First-principles data

A Mg_Al center in corundum (aluminum oxide) (charge 0, spin 1/2, about C1 symmetry, nucleus: Al with 6 O at 1.85 to 1.95 Å, 1.94 Å from the atom with the most spin) was studied in PBEsol on HSE06 geometries (remark: the isotropic part lacks core polarization), where its isotropic ²⁷Al hyperfine coupling a equals -11.0 MHz and its axial ²⁷Al hyperfine coupling b (A∥ = a + 2b) equals 0.53 MHz.
An Al_i center in aluminum nitride (charge 0, spin 1/2, about Cs symmetry, nucleus: Al with 4 N at 1.89 to 2.12 Å and 1 Al at 2.48 Å, 3.0 Å from the atom with the most spin, mean of 2 alike) was studied in HSE (remark: the isotropic part lacks core polarization), where its isotropic ²⁷Al hyperfine coupling a equals 33.2 MHz and its axial ²⁷Al hyperfine coupling b (A∥ = a + 2b) equals 8.59 MHz.